DFT results

Q: What does SCAN give for MgZnHfSnO6 in R3 (-1.2% uniaxial strain along [0001])?
A: The calculated minimum direct energy gap is 3.890 eV.